[r²SCAN+rVV10] NaBaC8 in P3m1: average volume per atom = 13.9 Å^3/atom
[r2SCAN] YNiIr3Zn in P-6m2: total magnetic moment per atom = 0.00 Bohr magnetons per atom
[PET-MAD, harmonic, on a structure that the potential relaxed and DFT didn't] YPt5 in P6/mmm, element: Y: MLIP-predicted lowest ω_opt(Γ) (< 0 if imaginary) = -42 cm^-1, maximum phonon frequency at Γ from a machine-learned interatomic potential (no NAC) = 248 cm^-1, phonon ω_min over cell-doubling q (ML potential, < 0 if imaginary) = -37 cm^-1, most negative phonon frequency (MLIP, 0 if no imaginary modes) = -42 cm^-1, MLIP maximum phonon frequency = 261 cm^-1
[at 0 K, r²SCAN] KNa2HSe2 in P6_3mc: maximum clamped Pockels coefficient r^S = 16.60 pm/V, maximum n³r (clamped) = 140.2 pm/V, clamped n³r/ε in the optimal direction (ε parallel to the applied field) = 15.87 pm/V
[r²SCAN+rVV10] Tl4SrV2O8 in I41/a: calculated energy gap = 2.95 eV
[r²SCAN+rVV10] Rb2H2TeSe in Pmc2_1: E_f = -0.74 eV/atom
[r2SCAN] cubic BP(211) slab (remark: may be polar): specific surface energy = 2.45 J/m2
[HSE06] Cs2HgBr4 in Pnma: calculated energy gap = 3.52 eV